| Formula | Case | Theory | Remark | Stable charge with the Fermi level at the VBM of Si [e] | Stable charge with the Fermi level at the CBM of Si [e] |
|---|---|---|---|---|---|
| P_Si + H near the SiO2/Si(001) interface (model 3) | 7.7 Å on the silicon side of interface no. 1 | HSE06 | one site in one model; shallow levels aren't counted; the passivant doesn't stay bonded at the defect; its depth differs with its charge | 2 | 0.00 |
| O vacancy near an interface of the ZrO2/SiO2/Si(001) stack | a-ZrO2 region, 0.1 Å from interface 3 (second interface of SiO2 with ZrO2), 1-fold Si, 2-fold Zr coordinated | TASK | one site in one model; shallow levels aren't counted; a lower structure may be missing | 2 | 0.00 |
| H-decorated O vacancy close to the interface of HfO2 on Si(001) | interface 1 (upper Si(001) against HfO2) + 2.7 Å into a-HfO2 | TASK | one site in one model; shallow levels aren't counted; the passivant doesn't stay bonded at the defect; a nearby site is lower; a lower state of another sort isn't counted; includes a wider rearrangement of the stack; its depth differs with its charge | 3 | 1 |
| interstitial H near the interfaces of HfO2 over SiO2 on Si(110) | 1.2 Å into the Si from interface 1, the upper (110) face of Si against SiO2, bonded to 1 O at charge +1, bonded to 1 Si at charge -1 | HSE06 | one site in one model; shallow levels aren't counted; its depth differs with its charge | 1 | -1 |